First-principles data

- Nb3FeCu in Fmmm: DFT-r2SCAN energy of formation 0.24 eV per atom
- Ca3AuAl3Ge2 in P31m, Zn replacing Al (Zn_Al), 1 out of 9: DFT-r2SCAN lattice constant a 6.976 Å, lattice constant c 4.384 Å, mean distance from the doped site to its 12 nearest neighbours 3.051 Å, change in volume per atom -0.302 %